Simulation summary

formula	symmetry	system	theory	result
Zn2BeO3	Imm2	-	r²SCAN	Zn root mean square displacement (1D RMSD) at 298 K 0.079 angstrom; Be root mean square displacement (1D RMSD) at 298 K 0.078 angstrom; O root mean square displacement (1D RMSD) at 298 K 0.074 angstrom
Cd5TeS4	R3m	-	r2SCAN+rVV10	DOS at the Fermi level (SOC included) 0.004 per eV per atom
BaSrOTe	P4/nmm	electrons	HSE06 + SOC	S (900 K, doping 1e+18 cm⁻³) -529 μV/K; S (900 K, doping 1e+19 cm⁻³) -333 μV/K; S (900 K, doping 1e+20 cm⁻³) -150 μV/K
BaCaMgAsP	Cmc21	-	r2SCAN and r2SCAN+rVV10	high-frequency dielectric constant ε∞ 7.78; phonon contribution to the static permittivity 8.36; refr. index 2.79; double refraction 0.018; reflectivity below the band gap 0.223; electronic contribution to the polarizability 22.5 Å³ per formula unit